Crystal, Symmetry, Case, Theory, Remark, Result
In3CuAg3, P6_3/mmc, "(0001)-oriented surface, 11.2 Å slab", r²SCAN, -, average distance from each atom to its closest neighbor 2.719 Å; film thickness (nucleus to nucleus) 9.280 Å; minimum nearest-neighbour distance 2.707 Å
PbMgF6, R-3, "(11-20)-oriented surface, 13.3 Å slab", LDA, -, IP 9.5 eV
SnNi9Hf2, P4/mmm, "neutral Sn vacancy defect (Vac_Sn), periodic cell with 48 atoms", SOGGA, -, density of electronic states g(E) within roughly 0.4 eV on either side of the Fermi level 0.847 states/eV per atom
SnPbSSe, P2_1/m, -, LDA, doubtful, conduction-band effective mass 0.12 m_0
AlSc2YO6, R3, "neutral Al vacancy defect (Vac_Al), periodic cell with 40 atoms", r2SCAN+D3(BJ)-ATM, -, total spin moment ms of the cell 3 μ_B; maximum local spin moment 0.598 μ_B
BaCa2Mg2In2, R-3m, "(11-20) surface, 5.1 Å film", r²SCAN, -, surface energy 0.6 J/m^2
Bi3Pd12Pt, P4/mmm, "neutral Pt-on-Pd antisite (Pt_Pd) (site 3 of 5), relative to the pure elements, supercell of 32 atoms", SevenNet-l3i5 (machine-learned potential), -, formation enthalpy 0.3 eV
HgP2, Cm, "Te on the P site (Te_P) (site 2 of 2), on 1 of 24 sublattice sites", r²SCAN, doubtful: it includes the strain energy of another functional's geometry, ΔE_sub 1.3 eV
PdHfSi, Pnma, "Ta on the Hf site (Ta_Hf), on 1 of 16 sublattice sites", r²SCAN, -, unit cell dimension a 6.555 Å; lattice parameter b 3.867 Å; unit-cell edge length c 7.550 Å; ⟨d⟩ from the doped site to its 15 NNs 3.015 Å; ΔV_atom/V_atom -0.479 %
KNaPdSe2, Cmc21, "(110) surface, 10.7 Å film", WC, doubtful: it includes the strain energy of another functional's geometry, surface energy 0.8 J/m^2
Ga4Zn3PdSr2, C222, "In on the Zn site (In_Zn) (5-fold site), on 1 of 9 sublattice sites", HSE06, -, density of electronic states g(E) within roughly 0.4 eV on either side of the Fermi level 0.349 states/eV per atom
PbGe2Br6, R-3m, -, evGW0@PBEsol, -, calculated largest energy gap near the Fermi level 3.180 eV; calculated electronic gap between occupied and empty levels 3.180 eV
GaInTi2, P4/mmm, "W on the Ti site (W_Ti), on 1 of 16 sublattice sites", r²SCAN, -, density of electronic states g(E) within roughly 0.4 eV on either side of the Fermi level 0.630 states/eV per atom
InNb5, P4/mmm, "(110)-oriented surface, 9.6 Å slab", PBEsol, -, work function 4.7 eV
Al3Pt, Cmcm, "neutral Al vacancy defect (Vac_Al) (3-fold site), Al-rich limit, 32-atom supercell", HSE06, doubtful: it includes the strain energy of another functional's geometry, formation enthalpy 1.6 eV
WNbLiO6, P-42_1m, -, HSE06, -, calculated largest energy gap near the Fermi level 3.877 eV; calculated electronic gap between occupied and empty levels 3.877 eV
Pt2TiZrSi2, R3m, "(11-20)-oriented surface, 6.3 Å slab", r²SCAN, -, work function 4.0 eV
ZnPdRhFe, F-43m, "(110)-oriented surface, 6.3 Å slab", r2SCAN+rVV10, -, density of electronic states g(E) within roughly 0.2 eV on either side of the Fermi level 0.506 states/eV per atom; spin polarization around the Fermi energy -46.83 %; maximum local spin moment 3.500 μ_B
GaTa4C3, P6_3/mmc, -, r2SCAN+D3(BJ), -, formation energy -0.7 eV/atom
TiHf2Te6, -, "neutral Te vacancy defect (Vac_Te) (next to 3 Hf) in a sheet, periodic cell with 27 atoms", r2SCAN+SOC, -, work function 4.6 eV
Nb7TaAs3P5, C2, "neutral As vacancy defect (Vac_As) (next to 6 Nb), periodic cell with 32 atoms", HSE06, -, calculated electronic gap between occupied and empty levels 0.000 eV
Sc4CP2, Pbam, "(100) surface, 12.9 Å film", SCAN+rVV10, doubtful: it includes the strain energy of another functional's geometry, surface energy 1.9 J/m^2
VNbP, P31m, "Mo on the vanadium site (Mo_V), on 1 of 9 sublattice sites", r²SCAN, -, unit cell dimension a 6.598 Å; unit-cell edge length c 3.343 Å; ⟨d⟩ from the doped site to its 12 NNs 2.742 Å; ΔV_atom/V_atom 0.779 %
Ru2CaAs2, I4/mmm, "(100)-oriented surface, 8.3 Å slab", HSE06, doubtful: it includes the strain energy of another functional's geometry, surface energy 1.6 J/m^2
Rh3V2, Immm, "(010)-oriented surface, 7.1 Å slab", r²SCAN, -, calculated VBM–CBM gap 0.0 eV
pentacopper silicide (Cu5Si), P-62m, "(10-10)-oriented surface, 3.8 Å slab", LDA, -, density of electronic states g(E) within roughly 0.2 eV on either side of the Fermi level 0.344 states/eV per atom
NiZr2GeSi, C2/m, -, PBEsol, -, density of electronic states g(E) within roughly 0.4 eV on either side of the Fermi level 0.544 states/eV per atom; shear modulus (VRH average) 78.36 GPa; Young's modulus (Voigt–Reuss–Hill average) 202.2 GPa; ν_VRH 0.290; longitudinal acoustic velocity (polycrystalline average) 6.126 km s⁻¹; transverse elastic wave velocity in the polycrystal 3.329 km s⁻¹
NdSeF, P4/nmm, "(100)-oriented surface, 4.0 Å slab", HSE06, -, electron affinity 3.7 eV
Y12In3Al, P4/mmm, "Tl substituting for In (site 2 of 2), 1 in 6", PET-OMat-S (machine-learned potential), -, ΔE_sub 0.3 eV
NbTiC, R3m, "P on the C site (P_C) (site 2 of 2), on 1 of 8 sublattice sites", MACE-MPA-0 (machine-learned potential), -, ΔE_sub 0.8 eV
Al2Zn4Sc3, C2/m, "(001)-oriented surface, 21.8 Å slab", HSE06, -, calculated VBM–CBM gap 0.0 eV
A15 triniobium germanide, -, "Na on the Ge site (Na_Ge), on 1 of 8 sublattice sites", HSE06, -, density of electronic states g(E) within roughly 0.4 eV on either side of the Fermi level 0.785 states/eV per atom